Calculated properties

Crystal & Symmetry & Case & Theory & Formation energy from the elements [eV per atom] & experimental value \\
\hline
NiAu$_{2}$Tl$_{3}$Bi$_{3}$ & P$\bar{6}$2m & - & r²SCAN & 0.01 & - \\
Sc$_{2}$Se$_{2}$S & Fddd & - & r²SCAN & -2.04 & - \\
CsPd4Ga3 & P4/mmm & - & r2SCAN+rVV10 & -0.43 & - \\
AcSnGe & Imma & - & r²SCAN & -0.65 & - \\
HfN$_{2}$ & R$\bar{3}$m & NM calculation & r²SCAN & -0.90 & - \\
MgAl2C2 & P3m1 & - & r²SCAN & 0.05 & - \\
In$_{2}$Se$_{3}$ & C2 & - & r2SCAN+rVV10 & -0.67 & In2Se3 (α): formation enthalpy -344 kJ/mol (298.15 K, combustion calorimetry) \\
VCo$_{2}$ & P4$_{2}$/mnm & - & r²SCAN & -0.03 & - \\
Mn$_{5}$As$_{4}$ & Cmc2$_{1}$ & - & r²SCAN & -0.42 & - \\
MgSiAs$_{2}$ & Pna2$_{1}$ & - & LAK & -0.37 & - \\
Rb$_{4}$Ag$_{33}$Cl$_{2}$ & P$\bar{3}$ & - & r2SCAN+rVV10 & -0.20 & - \\
columbite-type NiV$_{2}$O$_{6}$ & - & - & r2SCAN+U & -2.10 & - \\